{"compound": "C13H9IN2O2", "space_group": "P-1", "method": "r2SCAN+rVV10 shifted to the HSE06 gap", "photon energy hν at the 1 per micron onset of direct absorption [eV]": 2.82, "theoretical absorption onset relative to the band gap [eV]": 0.06, "photon energy hν at the 10 per micron onset of direct absorption [eV]": 3.57, "absorption coefficient at 589 nm from direct transitions [per μm]": 0.00, "ideal solar conversion efficiency of a 0.5 micron thick PV cell without phonon-assisted absorption [%]": 6.5}